{"compound": "the gas-phase dissociation AlCl2(PH3)⁺ → AlCl2⁺ + PH3", "method": "ωB97M-V//ωB97X-D3(BJ)", "remark": "not checked against measurements", "dissociation energy at 0 K [eV]": 2.01}
{"compound": "gas-phase fragmentation of precursor ion NiCl₂(NH₃)⁺ to product ion NiCl₂⁺ and neutral NH₃", "method": "ωB97M-V//ωB97X-D3(BJ)", "remark": "not checked against measurements; a ground state's spin is unsure; spin-contaminated", "dissociation energy at 0 K [eV]": 2.69}
{"compound": "gas-phase dissociation Ta(NtBu)(OH)3⁻ → Ta(NtBu)(OH)2⁻ + OH", "method": "ωB97M-V//ωB97X-D3(BJ)", "remark": "not checked against measurements; the ion is at best metastable", "dissociation energy at 0 K [eV]": 4.20}
{"compound": "gas-phase dissociation MoCl4(PMe3)2⁺ → MoCl3(PMe3)2⁺ + Cl", "method": "ωB97M-V//ωB97X-D3(BJ)", "remark": "not checked against measurements", "dissociation energy at 0 K [eV]": 1.84}
{"compound": "gas-phase dissociation ZnCl(hfac)⁻ → Zn(hfac) + Cl⁻", "system": "hfac: hexafluoroacetylacetonato", "method": "ωB97M-V//ωB97X-D3(BJ)", "remark": "not checked against measurements", "dissociation energy at 0 K [eV]": 3.12}
{"compound": "the gas-phase dissociation Hf(MeCp)(NMe2)⁺ (rearranged) → Hf(MeCp)⁺ + NMe2", "method": "ωB97M-V//ωB97X-D3(BJ)", "remark": "not checked against measurements; a ground state's spin is unsure; spin-contaminated", "dissociation energy at 0 K [eV]": 4.27}
{"compound": "gas-phase dissociation SnCl2(PMe3)⁻ → SnCl(PMe3)⁻ (as loosely held pieces) + Cl", "method": "ωB97M-V//ωB97X-D3(BJ)", "remark": "not checked against measurements; a ground state's spin is unsure", "dissociation energy at 0 K [eV]": 4.16}
{"compound": "gas-phase dissociation SiMeBr⁻ → SiMe + Br⁻", "method": "ωB97M-V//ωB97X-D3(BJ)", "remark": "not checked against measurements", "dissociation energy at 0 K [eV]": 1.51}
{"compound": "gas-phase dissociation MoCp2(OMe)2⁺ → MoCp2(OMe)⁺ + OCH3", "method": "ωB97M-V//ωB97X-D3(BJ)", "remark": "not checked against measurements", "dissociation energy at 0 K [eV]": 1.79}
{"compound": "gas-phase dissociation Te(OH)(OiPr)⁺ → Te(OiPr) + OH⁺", "method": "ωB97M-V//ωB97X-D3(BJ)", "remark": "not checked against measurements", "dissociation energy at 0 K [eV]": 7.88}
{"compound": "gas-phase dissociation Rh(allyl)(CO)2⁻ → Rh(allyl)(CO)⁻ + CO", "method": "ωB97M-V//ωB97X-D3(BJ)", "remark": "not checked against measurements", "dissociation energy at 0 K [eV]": 1.27}
{"compound": "gas-phase dissociation RhHCl2⁺ (rearranged) → RhHCl⁺ (rearranged) + Cl", "method": "ωB97M-V//ωB97X-D3(BJ)", "remark": "not checked against measurements", "dissociation energy at 0 K [eV]": 1.94}
{"compound": "the gas-phase dissociation RuMeF⁻ → RuMe + F⁻", "method": "ωB97M-V//ωB97X-D3(BJ)", "remark": "not checked against measurements; a structure keeps a stray imaginary mode", "dissociation energy at 0 K [eV]": 3.07}
{"compound": "the gas-phase dissociation PH(tBu)⁺ (rearranged) → P(tBu) + H⁺", "method": "ωB97M-V//ωB97X-D3(BJ)", "remark": "not checked against measurements", "dissociation energy at 0 K [eV]": 10.05}
{"compound": "the gas-phase dissociation Ni(CO)3(py)⁺ → Ni(CO)2(py)⁺ + CO", "system": "py: pyridine", "method": "ωB97M-V//ωB97X-D3(BJ)", "remark": "not checked against measurements; far from the other functionals; the double hybrid and the other functionals disagree", "dissociation energy at 0 K [eV]": 0.57}
{"compound": "loss of neutral NO from Ir(CO)₃(NO)⁻ to form Ir(CO)₃⁻ in the gas phase", "method": "ωB97M-V//ωB97X-D3(BJ)", "remark": "not checked against measurements", "dissociation energy at 0 K [eV]": 0.76}
{"compound": "gas-phase dissociation AsH(vinyl)⁺ → AsH⁺ + C2H3", "method": "ωB97M-V//ωB97X-D3(BJ)", "remark": "not checked against measurements", "dissociation energy at 0 K [eV]": 4.37}
{"compound": "the gas-phase dissociation RuH2(CO)⁺ (rearranged) → RuH2⁺ (rearranged) + CO", "method": "ωB97M-V//ωB97X-D3(BJ)", "remark": "not checked against measurements; unsure, as CCSD(T) disagrees; a ground state's spin is unsure", "dissociation energy at 0 K [eV]": 1.57}
{"compound": "gas-phase dissociation RuCpMe⁻ → RuMe⁻ + Cp", "method": "ωB97M-V//ωB97X-D3(BJ)", "remark": "not checked against measurements; a ground state's spin is unsure; spin-contaminated", "dissociation energy at 0 K [eV]": 3.55}
{"compound": "dissociation of gaseous VBr₄⁺ into VBr₃ and Br⁺", "method": "ωB97M-V//ωB97X-D3(BJ)", "remark": "not checked against measurements; unsure, as CCSD(T) disagrees; the double hybrid and the other functionals disagree", "dissociation energy at 0 K [eV]": 4.75}
{"compound": "the gas-phase dissociation AlMe(CF3)⁻ → AlMe + CF3⁻", "method": "ωB97M-V//ωB97X-D3(BJ)", "remark": "not checked against measurements", "dissociation energy at 0 K [eV]": 1.75}
{"compound": "the gas-phase dissociation Co(CO)(NO)⁺ → Co(NO) + CO⁺", "method": "ωB97M-V//ωB97X-D3(BJ)", "remark": "not checked against measurements; spin-contaminated; a ground state's spin is unsure; lacks the spin-orbit correction", "dissociation energy at 0 K [eV]": 8.65}
{"compound": "the gas-phase dissociation P(OH)3⁻ (in loosely held pieces) → P(OH)2 + OH⁻", "method": "ωB97M-V//ωB97X-D3(BJ)", "remark": "not checked against measurements", "dissociation energy at 0 K [eV]": 2.85}
{"compound": "gas-phase dissociation Sb(SiMe3)2⁻ → Sb(SiMe3) + SiMe3⁻", "method": "ωB97M-V//ωB97X-D3(BJ)", "remark": "not checked against measurements", "dissociation energy at 0 K [eV]": 3.40}